Simulation summary

When O substituting for N at an a-type threading edge dislocation (TED) in AlN (P63mc) (Burgers vector 1/3⟨11-20⟩, line along [0001], glide plane (1-100), core structure: 4 ring, one defect per 10.0 Å of line) is calculated with r²SCAN, the distance between oxygen and its closest atom in the bulk, charge +1 is 1.95 angstrom and the Löwdin atomic charge on O in the bulk (q = +1) is -0.77 e.